{"compound": "InAl3As3Sb", "space_group": "Cm", "system": "(010) surface, 4.2 Å film", "method": "HISS", "calculated Eg (direct) [eV]": 2.797}
{"compound": "Pb2AlTaO6 (lead aluminum tantalum oxide)", "space_group": "R-3", "method": "r²SCAN", "calculated width of the largest electronic gap close to EF [eV]": 3.214, "calculated HOMO-LUMO energy gap ΔEHL [eV]": 3.214}
{"compound": "FePd6In intermetallic", "space_group": "P4/mmm", "system": "Ru_Fe, 1-in-4 replacement", "method": "r²SCAN+rVV10", "near-Fermi-level density of states (DOS, window half-width ≈ 0.4 eV) [states/eV per atom]": 0.646, "near-EF spin polarization [%]": -18.68, "total magnetic moment per cell [μ_B]": 17.11, "largest local magnetic moment (spin contribution) [μ_B]": 3.618}
{"compound": "TaNb2VC2", "space_group": "P3m1", "system": "(11-20) surface, 9.2 Å film", "method": "PBEsol", "surface energy [J m⁻²]": 3.39}